Calculated properties

4H polytype of SiC (P6₃mc) in which vanadium occupies 1.56% of the silicon sites (7.6×10²⁰ dopants per cm³), dopants: neutral and periodic, site: quasi-cubic, neighbors: 4 C, lattice: undoped r2SCAN, site symmetry: m, SOC: off / LAK on r2SCAN geometries (remark: not checked against measurements; another form is close in energy, and other methods may prefer it) / calculated energy centroid of the third-lowest spin-majority defect band in the gap relative to the valence-band edge 2.88 eV / calculated bottom of the third-lowest majority-spin impurity band in the gap (above the valence band edge) 2.75 eV / calculated top of the third-lowest majority-spin impurity band in the gap (above the valence band edge) 2.97 eV / third-lowest in-gap impurity band occupancy, majority channel 0.0 % / share on V of the third-lowest majority-spin impurity band in the gap 58 % / share on V's neighbors of the third-lowest majority-spin impurity band in the gap 10 %